Computed values

| formula | system | functional | remark | segregation energy from a substitutional site in bulk Mo (negative if bound) [eV] |
|---|---|---|---|---|
| S at the Σ7 (321)[-111] symmetric tilt grain boundary in bcc Mo | solute at the most compressed Mo site of the GB, 1 atom per 0.93 nm² | r²SCAN | this method missed its lab check | -2.02 |